{"formula": "GeSi5", "sg": "Imm2", "xc": "PBE0-1/3", "theoretical band-gap energy [eV]": 2.15}
{"formula": "TlCu4S3", "sg": "P4/mmm", "xc": "PBEsol", "theoretical band-gap energy [eV]": 0.00}
{"formula": "Tl2TaSI5", "sg": "I4mm", "xc": "HSE06", "theoretical band-gap energy [eV]": 1.76}
{"formula": "TiCuGe", "sg": "P-62m", "case": "same cell size and shape as TiPdGe", "xc": "PBEsol", "theoretical band-gap energy [eV]": 0.00}
{"formula": "CaP2N4", "sg": "Cc", "xc": "optB88-vdW", "theoretical band-gap energy [eV]": 3.52}
{"formula": "TiAuZn4", "sg": "P6/mmm", "case": "same cell size and shape as ZrAuZn4", "xc": "HSE06", "theoretical band-gap energy [eV]": 0.00}
{"formula": "Hg6ZnS2Se5", "sg": "R3m", "case": "+3.38% shear strain between [0001] and [1-100]", "xc": "r2SCAN", "theoretical band-gap energy [eV]": 0.00}
{"formula": "L12 Pt3Sn", "sg": "Pm-3m", "xc": "HISS", "theoretical band-gap energy [eV]": 0.00}